{"formula": "KPuSe4", "sg": "P4/nbm", "xc": "r2SCAN+rVV10", "band centre from the valence band top (filled shells, Se 4p) [eV]": -2.90}
{"formula": "Pd9SnSb2", "sg": "P4/mmm", "xc": "r²SCAN", "colour CIELAB (L*)": 85, "colour CIELAB (a*)": 1, "colour CIELAB (b*)": 3, "colour CIELAB (C*)": 3}
{"formula": "tetragonal K2AgAsO4", "sg": "I-4, #82", "xc": "r²SCAN", "distance to the next valence band [eV]": 0.76}
{"formula": "triclinic LiBr7", "sg": "P-1, #2", "xc": "r2SCAN+rVV10", "field gradient Vzz (Li) [×10²¹ V/m²]": -0.107, "field gradient's asymmetry (Li)": 0.32, "quadrupole coupling size (Li) [MHz]": 0.103, "highest NQR line (Li) [MHz]": 0.053}